Computed values

| Formula | Space group | System | Method | Result |
|---|---|---|---|---|
| scandium niobate | I4$_{1}$/a | - | r2SCAN | m*$_{DOS}$ (electrons) 8.2 m_0; CB effective density of states at room temperature 5.9e+20 cm⁻³; energy separation between the two lowest conduction bands 0.00 eV; effective hole mass 2.5 m_0; hole DOS mass m$_{dh}$ 4.4 m_0; effective valence band density of states (300 K) 2.3e+20 cm⁻³ |
| PuRuB$_{4}$ | Pbam | - | r2SCAN | volume per atom 10.3 A^3/atom |
| FrZnNiF$_{6}$ | Imma | - | r²SCAN+U | volume per atom 15.1 A^3/atom |
| La$_{6}$CN$_{2}$F$_{3}$ | C2/m | - | r2SCAN | average partial charge on lanthanum by Bader partitioning 1.42 e; average partial charge on carbon by Bader partitioning -2.06 e; average partial charge on nitrogen by Bader partitioning -1.87 e; average partial charge on fluorine by Bader partitioning -0.91 e |
| WRhP$_{2}$ | P6$_{3}$/mmc | - | r2SCAN | free-carrier plasma frequency 4.42 eV; root-mean-square Fermi velocity 4.90 ×10⁵ m/s; electrical resistivity times electron MFP 13.3 ×10⁻¹⁶ Ω m²; ω$_{p}$,min 4.00 eV; plasma frequency along the direction where it is highest 5.17 eV; resistivity–mean free path product along the best axis 11.6 ×10⁻¹⁶ Ω m² |
| SrPdAs | I4$_{1}$md | - | r2SCAN | 4d orbital population per Pd atom (occupied states) 9.4; E$_{F}$-referenced center of mass of the occupied Pd 4d partial DOS -3.01 eV; 4s orbital population per As atom (occupied states) 1.7; E$_{F}$-referenced center of mass of the occupied As 4s partial DOS -10.91 eV; 4p orbital population per As atom (occupied states) 4.2; E$_{F}$-referenced center of mass of the occupied As 4p partial DOS -2.68 eV |
| Ba2Pd6AgB | R-3m | - | r2SCAN | imaginary part of the interband dielectric function at 0.5 eV 29; imaginary part of the interband dielectric function at 0.75 eV 37; imaginary part of the interband dielectric function at 1 eV 25; imaginary part of the interband dielectric function at 1.25 eV 21; imaginary part of the interband dielectric function at 1.5 eV 20; imaginary part of the interband dielectric function at 2 eV 21 |
| Sc$_{2}$Mg$_{3}$Al$_{3}$ | P$\bar{6}$m2 | - | r2SCAN | Re ε$_{r}$ at 633 nm wavelength -6.7; imaginary permittivity ε″ at 633 nm 25 |
| ordered Cs$_{0.5}$Li$_{0.5}$F | C2/c | - | r²SCAN shifted to the HSE06 gap | refractive index n (λ → ∞) 1.49; optical permittivity ε$_{opt}$ 2.21; 589 nm refractive index 1.50; long-wavelength refractive-index anisotropy 0.007; Δn(589 nm) 0.008; Abbe no. 84 |
| ScHf$_{3}$Fe$_{4}$ | R$\bar{3}$m | 57Fe Mössbauer resonance | r2SCAN | average isomer shift relative to α-Fe -0.15 mm/s |
| Rb3ScAs2 | Ibam | - | r²SCAN+rVV10 | volume per atom 36.2 A^3/atom |
| MgZn2TeO6 | C2/c | - | r2SCAN | Pugh ratio (K/G) 2.52; longitudinal wave velocity 6.38 km s⁻¹; shear sound velocity 3.25 km s⁻¹; average speed of sound 3.64 km s⁻¹; Debye temperature 482 K; κ$_{ph}$,min 1.4 W/m·K |